r²SCAN+D3(BJ) predicts that CuNb2O6 in P-1 (remark: not the ground state) has a net magnetic moment of 0.1 μB/atom. HSE06 gives a (100)-oriented FeCuAl surface in P4/nmm (5.8 Å thin film) a density of states within about 0.2 eV of the Fermi level of 0.218 states/eV per atom, a spin polarisation near the Fermi level of 0.72 % and a largest spin moment on one atom of 3.092 μB. PET-MAD-S 1.6 (machine-learned potential) predicts that a (0001)-oriented Ta4Mo surface in R-3m (9.4 Å thin film) has a surface energy of 3.5 J/m2. PET-MAD-S 1.6+D3(BJ) (machine-learned potential) predicts that Sc2AlInSe6 in Cm (remark: doubtful: the cell and its end members may not have kept one structure) has an energy of mixing from ScInSe3 and ScAlSe3 in the Cmc21 structure of 4.239 meV/atom. HSE06 gives CsRbCdSnTe4 in I222 a calculated band gap of 1.7 eV. rev-vdW-DF2 predicts that Si substituting for Sn in ScPdCuSn in F-43m (1 in 8) (remark: doubtful: it includes the strain energy of another functional's geometry) has a substitution energy of -0.3 eV. N12 gives a (100)-oriented RbCuO2 surface in C2/c (15.9 Å thin film) (remark: doubtful: it includes the strain energy of another functional's geometry) a surface energy of 0.4 J/m2. Measurements on SiO2 (phase not stated) find a mean surface energy of 0.287 J/m². BKS (force field) gives a (100)-oriented rutile-type SiO2 surface (8.4 Å thin film) a surface energy of 3.0 J/m2. PBEsol predicts that a phosphorus atom occupying an oxygen lattice site (P_{O}) (site 1 of 4) in PbB4O7 in Pmn21 (substituted fraction x = 1/28) has a net spin moment of the cell of 1 μB and a largest spin moment on one atom of 0.284 μB. PBEsol gives a (10-10)-oriented Sc3Ru3Ge2Si surface in P-62m (6.0 Å thin film) a density of states within about 0.2 eV of the Fermi level of 0.806 states/eV per atom. PET-OMat-S+D3(BJ) (machine-learned potential) predicts that a (010)-oriented Cd3Se2Te surface in Fdd2 (19.8 Å thin film) has a surface energy of 0.4 J/m2. PBEsol gives Sc5Co2Au in Fmmm a density of states within about 0.4 eV of the Fermi level of 1.031 states/eV per atom. PET-OMat-S (machine-learned potential) predicts that InAlPSb in Cc has a formation energy of -0.3 eV/atom. AM05 gives CsICl6 in R-3m (remark: doubtful) a mean electron effective mass of 0.76 m_e. HSEsol predicts that a tantalum atom occupying a zirconium lattice site (Ta_{Zr}) (6-fold site) in Zr4C3P in P63/mmc (substituted fraction x = 1/24) has a density of states within about 0.4 eV of the Fermi level of 0.166 states/eV per atom. HSEsol predicts that a (100)-oriented CaMgBi surface in I4/mmm (4.5 Å thin film) has a calculated band gap of 0.5 eV. HSE06 gives a thin film exposing the (11-20) face of GdB2 (≈8 Å thick, Gd → Sc substitution at the outermost Gd sites) a net magnetic moment of 1.4 μB/atom. r²SCAN+SOC predicts that As substituting for Se (site 3 of 5) in Mo3VSe7Te in Cm (1 in 28) has a density of states within about 0.4 eV of the Fermi level of 0.415 states/eV per atom. r²SCAN+D3(BJ) gives a (100)-oriented NaCuZrTe3 surface in Pnma (7.4 Å thin film) a surface energy of 0.3 J/m2. r2SCAN gives a (001) film of NiPt (about 8 Å thick, with Co for the outermost Ni) a work function of 5.2 eV. Experimentally, AlN (P63mc) has a longitudinal speed of sound of 10400 m/s (single crystal, thickness extensional mode), a transverse speed of sound of 6.36 km/s and a Debye temperature of 1000 K (calorimetric, Debye fit to Cp over wide temperature range). HSE06 predicts that AlN in Fm-3m has a longitudinal speed of sound in a polycrystal of 12.03 km/s, a transverse speed of sound in a polycrystal of 7.605 km/s and an elastic Debye temperature of 1236 K. LDA predicts that a neutral platinum monovacancy (V_{Pt}) (next to 1 S and 5 Se) in TaPt2S2Se4 in Cm (27-atom cell, chemical potentials of the pure elements) (remark: doubtful: it includes the strain energy of another functional's geometry) has a formation energy of 2.1 eV. r²SCAN+rVV10 gives a vanadium atom occupying a selenium lattice site in β-InSe (substituted fraction x = 1/16) a lattice constant a of 4.002 Å, a lattice constant c of 16.46 Å, a mean distance from the doped site to its 3 nearest neighbours of 2.757 Å and a change in volume per atom of -3.931 %. SevenNet-0 (machine-learned potential) gives CrRh2 in Cmcm (remark: doubtful: it relaxed to a cell whose proportions differ from the given one's by over 8%) a volume of 13 Å³/atom.